Compound & Symmetry & System & Functional & Remark & Electron affinity χ [eV] \\
\hline
CdZnSSe & P3m1 & (11-20)-oriented surface, 8.2 Å film & PBE & - & 4.1 \\
cubic zirconium oxysulfide & - & (001)-oriented surface, 11.4 Å film & PBEsol & - & 2.8 \\
W2MoS5Se & Cm & sheet, 1 layer & PBE+D3(BJ) & doubtful & 4.0 \\
Cd5Se2Te3 & Cm & (010) surface, 9.1 Å film & PBE & - & 4.1 \\
K4ZnP2 (potassium zinc phosphide) & R-3m & (11-20)-oriented surface, 14.1 Å film & PBE & - & 2.3 \\
GeSi2N4 & P21/m & (010)-oriented surface, 7.5 Å film & PBE & - & 4.8 \\
ZnSnBr6 (zinc tin bromide) & R3 & free-standing 2D crystal, 2 layers & HSE06@PBE & - & 4.9 \\
MgCdSe2 (magnesium cadmium selenide) & I-42d & (110)-oriented surface, 6.4 Å film & PBEsol & - & 3.8 \\
ScP & P63/mmc & (11-20) surface, 3.7 Å film & PBE & - & 4.1 \\
hafnium titanate (HfTiO4) & I-4m2 & (100)-oriented surface, 5.8 Å film & rSCAN & - & 4.0 \\
WMo3SSe7 & Cm & free-standing 2D crystal, 2 layers & r2SCAN+D3(BJ) & doubtful & 4.1 \\
InBP2 & R3m & (11-20)-oriented surface, 3.6 Å film & LDA & - & 4.4 \\